DFT results

Formula, Case, Theory, Remark, Quadrupole coupling C_Q of ⁷¹Ga [MHz], Field-gradient asymmetry η
InGaZnO4 in the amorphous state, "Ga atom (bonded to 4 O; 2.86 Å from the defect) at an O vacancy holding two H (charge +2; as one H on metal and a hydroxyl; the missing O was bonded to 3 In; nearest metals In at 2.0 Å, In at 2.1 Å, In at 2.3 Å, Zn at 3.1 Å and In at 3.2 Å)", r²SCAN, such values missed their lab check; a learned potential made the glass, -18.7, 0.11
amorphous Ga2O3, "Ga atom (neighbours O at 1.88, 1.91, 1.97 and 2.35 Å; H at 1.54 Å; nearest metal Ga at 3.08 Å; 1.54 Å from the defect) at an O vacancy holding one H (charge -1; as H on metal; the missing O was bonded to 3 Ga; nearest metals Ga at 1.7 Å, Ga at 1.9 Å, Ga at 2.3 Å, Ga at 3.4 Å and Ga at 3.6 Å)", r²SCAN, "such values missed their lab check; a learned potential made the glass; metals trap two of the electrons, and in HSE06 such forms are almost never as stable as charge +1; the sign means little, as η is near 1", -32.0, 0.92